Computed values

Sc$_5$Pd (C2/m) | r2SCAN meta-GGA | average distance from the Pd site to its 8 nearest neighbors: 2.836 Å